[HSE06] c-diindium trioxide, gallium–molybdenum defect pair (Ga_In–Mo_In), charge +1, spin 1, on the In site with 6 O at a mean 2.18 Å and the In site with 6 O at a mean 2.19 Å, about C1 symmetry, nucleus: In with 6 O at 2.16 to 2.27 Å, 3.38 Å from the atom with the most spin (remark: the isotropic part lacks core polarization): ¹¹⁵In isotropic hyperfine constant = 112 MHz, ¹¹⁵In dipolar hyperfine coupling T (A∥ = A_iso + 2T) = 1.67 MHz
[DD-PBE0 on HSE06 geometries] ZB indium monophosphide, substitutional manganese on the indium site (Mn_In), charge -1, spin 5/2, about Td symmetry, nucleus: In with 4 P at 2.55 to 2.56 Å, 7.22 Å from the atom with the most spin, mean of 12 alike (remark: the isotropic part lacks core polarization): ¹¹⁵In isotropic hyperfine constant = 1.30 MHz, ¹¹⁵In dipolar hyperfine coupling T (A∥ = A_iso + 2T) = 0.05 MHz
[r2SCAN on HSE06 geometries] indium gallium zinc oxide in #10, tungsten–fluorine defect pair (W_In–F_i), Ga and Zn ordered in rows, charge +1, spin 1/2, on the In site with 6 O at a mean 2.19 Å, about Cs symmetry, nucleus: In with 6 O at 2.14 to 2.24 Å, 3.31 Å from the atom with the most spin, mean of 2 alike (remark: sensitive to the k-mesh; the isotropic part lacks core polarization): ¹¹⁵In isotropic hyperfine constant = 683 MHz, ¹¹⁵In dipolar hyperfine coupling T (A∥ = A_iso + 2T) = 6.11 MHz